Ga2AlPAs2 (space group No. 119) (+0.8% (001) biaxial strain) was studied in r²SCAN, where its ε⊥ (normal to the (001) plane) equals -0.709 %. Within LDA, ZrPd2Zn (space group No. 194) is found to have a calculated bandgap of 0.00 eV. Within r2SCAN+rVV10, Cs2PbClI5 (space group No. 107) is found to have an atomic volume of 42.6 Å³ per atom. Sc3Cu2Zn (space group No. 123) (+1% axial strain along [110] at fixed cross-section) was studied in rMS-RPBEl, where its N(E) within ~0.2 eV of EF equals 0.665 states/eV per atom, its energy relative to the unstrained structure equals 0.234 meV atom⁻¹ and its tension-positive uniaxial stress equals 1.416 GPa. Within r²SCAN, NbNi2 (space group No. 71) is found to have a ρ of 9.083 g/cm³, an average nearest-neighbor distance of 2.569 angstrom, an a of 2.756 angstrom, a b-axis length of 3.540 angstrom, a lattice parameter c of 7.883 angstrom and an average distance from the Nb site to its 12 nearest neighbors of 2.637 angstrom. CdSbO2F (space group No. 11) (+0.5% (100) biaxial strain) was studied in rVV10, where its atomic volume equals 16.1 Å³ per atom. Within BEEF-vdW, Mg2GaSi (space group No. 5) is found to have a calculated bandgap of 0.00 eV. Within PBEsol, Ta8Ge3C (space group No. 89) is found to have an atomic volume of 15.6 Å³ per atom. Hf4PtZn (space group No. 65) was studied in PBEsol, where its lowest zone-center optical phonon frequency (negative if imaginary) equals 53.05 cm^-1. Within revTPSS, VCr2 (space group No. 139) is found to have a N(E) within ~0.2 eV of EF of 0.495 states/eV per atom and an average vF of 5.563 10⁵ m/s. Sb2S2Se (space group No. 166) (at 4.5 GPa) was studied in r2SCAN+D3(BJ), where its a equals 3.860 angstrom, its lattice parameter c equals 26.74 angstrom, its ρ equals 5.582 g/cm³, its average nearest-neighbor distance equals 2.694 angstrom, its shortest Se–neighbor distance in the first coordination shell equals 2.922 angstrom and its maximum distance from Se to its first-shell neighbors equals 2.922 angstrom. TaMo4 (space group No. 166) was studied in r²SCAN, where its a equals 4.494 angstrom, its lattice parameter c equals 13.75 angstrom, its ρ equals 11.70 g/cm³ and its average nearest-neighbor distance equals 2.729 angstrom. Within MACE-MPA-0 (machine-learned potential), Cd2Si2PSbAs2 (space group No. 5) is found to have an atomic volume of 25.3 Å³ per atom. Within rVV10, 2H-tantalum disulphide (+3% biaxial strain in (0001), no Poisson relaxation) is found to have a calculated bandgap of 0.00 eV. Cd2Pb2SeS3 (space group No. 5) (at the lattice parameters of Cd2Hg2SeS3) was studied in PBEsol (remark: without LO-TO splitting), where its maximum zone-center phonon frequency (no LO-TO splitting) equals 336 cm^-1. Within PBEsol, CaAgSbO4 (space group No. 82) (remark: doubtful) is found to have a static εr of 9.6. Within r2SCAN+rVV10, RuNi (space group No. 166) is found to have an atomic volume of 12.1 Å³ per atom. Within LDA, LaCoSi2 (space group No. 63) is found to have a N(E) within ~0.2 eV of EF of 0.635 states/eV per atom, a near-EF spin polarization of 10.05 % and a maximum site-projected spin moment of 0.469 μB. Within r²SCAN, niobium iron antimonide half-Heusler (-3% (001) biaxial strain) (remark: without LO-TO splitting) is found to have a maximum zone-center phonon frequency (no LO-TO splitting) of 288 cm^-1. LaZrTaO6 (space group No. 102) was studied in HSE06+BSE (remark: doubtful), where its binding energy of the first direct exciton equals 0.487 eV and its refractive index at 589 nm including excitonic effects equals 2.241. Within AM05, CsNa2Bi (space group No. 225) is found to have a formation energy per atom of -0.31 eV per atom. Within r²SCAN, Ba4MgAl (space group No. 123) is found to have a lowest zone-center optical phonon frequency (negative if imaginary) of 23.61 cm^-1. NaLuPo2 (space group No. 166) was studied in HSE06, where its calculated bandgap equals 1.69 eV. MgPt2In (space group P4/mmm) was studied in HSE06, where its calculated bandgap equals 0.00 eV.